With DFT (r2SCAN), we obtain for fcc Rh Σ9 (114)[1$\bar{1}$0] symmetrical tilt grain boundary with Ta impurity (Rh substitutional site, 3.4 Å off the boundary plane, 1 solute/1.23 nm²) (remark: this method missed its lab check) an E$_{seg}$ relative to a substitutional site in bulk Rh (negative if bound) of -0.11 eV.